First-principles data

With OFR2, we obtain for HfVTi2N4 (space group Pmm2) a heat of formation of -1.71 eV/atom.
Calculations on Cs2OsO2Cl4 (space group C2/m, #12) with DFT (PBEsol) yield a heat of formation of -1.37 eV/atom.
Calculations on Ga2AsSb (space group P3m1, #156) with DFT (PBEsol) yield a heat of formation of -0.17 eV/atom.
Calculations on Cs3CdH5 (cesium cadmium hydride) (space group I4/mcm, #140) with r2SCAN meta-GGA yield a heat of formation of -0.27 eV/atom.
With r2SCAN meta-GGA, we obtain for ScIr2AuB2 (scandium iridium gold boride) (space group Cmmm, #65) a heat of formation of -0.36 eV/atom.
With DFT-LDA, we obtain for TiMoAuAl (space group Pmmm) (remark: doubtful: it includes the strain energy of another functional's geometry) a heat of formation of -0.41 eV/atom.
Calculations on ZrPtCuAl (space group F-43m) with DFT-LDA yield a heat of formation of -0.76 eV/atom.
With r2SCAN meta-GGA, we obtain for Li2CrO2 (lithium chromium oxide) (space group P-3m1, #164) (remark: not the ground state) a heat of formation of -1.74 eV/atom.
With SOGGA, we obtain for the Mg-Zn compound Mg7Zn (space group Fm-3m, #225) a heat of formation of 0.02 eV/atom.
Calculations on the Ti-Ru-Al compound TiRuAl2 (space group P-6m2, #187) with HSE06 hybrid DFT (remark: doubtful: it includes the strain energy of another functional's geometry) yield a heat of formation of -0.47 eV/atom.
Calculations on the Y-Ni-Au compound YNi3Au2 (space group P6/mmm, #191) with HSE06 hybrid DFT yield a heat of formation of -0.27 eV/atom.
Calculations on KAlTe2 (potassium aluminum telluride) (space group I4/mcm, #140) with BEEF-vdW yield a heat of formation of -0.81 eV/atom.
With r2SCAN+D3(BJ), we obtain for SbOCl (space group P4/nmm) a heat of formation of -1.32 eV/atom. In the lab, SbOCl (monoclinic, P21/c) shows a formation enthalpy of -380 kJ/mol (298 K).
Calculations on In8N5P3 (space group P3m1, #156) with PET-OMat-S (machine-learned potential) yield a heat of formation of 0.07 eV/atom.
With PET-MAD-S 1.6 (machine-learned potential), we obtain for Ca2Au2Ag2SiGe3 (space group C2, #5) a heat of formation of -0.40 eV/atom.
With r2SCAN+D3(BJ)-ATM+SOC, we obtain for the Hf-Ta-Al compound HfTaAl (space group Ima2, #46) a heat of formation of -0.26 eV/atom.